Calculated properties

DFT-PBE gives SmMnC4 (#55) a formation energy of 0.52 eV/atom.
DFT (r2SCAN) predicts that CoNi7Ge4Si4 (#6) has a formation energy of -0.36 eV/atom.
DFT-PBEsol gives KAuTe5 (#72) (remark: doubtful: it includes the strain energy of another functional's geometry) a formation energy of -0.15 eV/atom.
DFT-PBEsol predicts that CuBiPI (R3m) has a formation energy of -0.10 eV/atom.
DFT (r2SCAN) gives Mg2CuGe (#216) a formation energy of 0.12 eV/atom.
rev-vdW-DF2 predicts that SbBN2 (#12) has a formation energy of -0.15 eV/atom.
PBE+U gives Bi4MnO8 (#186) a formation energy of -1.52 eV/atom.
MACE-MPA-0+D3(BJ) (machine-learned potential) predicts that GaAl3O6 (#155) has a formation energy of -2.96 eV/atom.
WC predicts that Sc4In3N7 (R-3m) (R-3m order with 43% unlike pairs) has a formation energy of -1.31 eV/atom.
DFT-PBEsol predicts that Pb2ZrSnO6 (#123) has a formation energy of -2.04 eV/atom.
DFT-PBEsol gives W2GeSiO8 (#82) a formation energy of -1.89 eV/atom.
DFT-PBE predicts that Hf3Si5C4Ge4 (#6) (remark: doubtful: it includes the strain energy of another functional's geometry) has a formation energy of 0.03 eV/atom.